Formula & System & Theory & Remark & E_(N−1) + E$_1$ − E$_N$ (adsorbed clusters and isolated adatom) [eV] \\
\hline
Ru cluster of 6 atoms on β-Si$_3$N$_4$(10$\bar{1}$0) carrying 4.5 NH$_2$/nm² and 4.5 NH/nm² & most stable structure located, not reacted with the substrate & PBEsol & the same calculation in r2SCAN+rVV10 missed its lab check; may include a change of the surface itself; an atom lies within the surface; rests on an intact structure that is metastable against reacting with the surface & 3.02 \\
a 3-atom Ti cluster on Si(111), with one CH3 on each top Si atom & lowest form found, unreacted with the surface & rev-vdW-DF2 & the same calculation in r2SCAN+rVV10 missed its lab check; an atom lies within the surface; may include a change of the surface itself; includes the cost of raising sunken adatoms to the surface; rests on an intact structure that is metastable against reacting with the surface & -0.11 \\